- bare Ru(0001), dicarbonyl(cyclopentadienyl)cobalt adsorbed on a full inhibitor layer of (dimethylamino)trimethylsilane (bound by SiMe3(NMe2) → SiC5H14N* + ½ H2; 1.9 per nm²), 1.57 nm² cell, gas at 10 Pa: transition-state theory on r²SCAN+rVV10 (remark: not checked against measurements; it binds more strongly between the inhibitors; with estimated vibrations) log10 of the equilibrium fractional coverage by the intact molecule, ignoring reactions (250 °C) -9.9
- the reaction Mo(CH2CHCH2)* → Mo(CH2CCH2)* + H* on Mo(321): r²SCAN+rVV10//rev-vdW-DF2 (remark: the same calculation in rev-vdW-DF2 missed its lab check) activation barrier from the adsorbed reactant 0.82 eV